DFT results

r²SCAN-D4/SMD//B3LYP-D4 run on the aqueous cleavage of the In-O bond of In(OH)2(H2O)-OIn(OH)2(H2O) (a cluster model of In2O3) by two HF, 3 further explicit waters, etchant at 1 mol/L, its parts already together, a path on which the metal first binds the new group (remark: this method missed its lab check; the metal has fewer neighbors than in many solids, so may react far more easily than its film; the metal may hold too few waters; ωB97M-V's barriers on metals are below measured ones; forms with a further bridge, which can be much lower, were left out) finished: maximum Gibbs energy rise from the reactants or any minimum to a later transition state at 25 °C = 37.5 kJ/mol, log10 k (Eyring, per bond, k in s⁻¹, 25 °C, 1 M preassociated etchant) = 6.2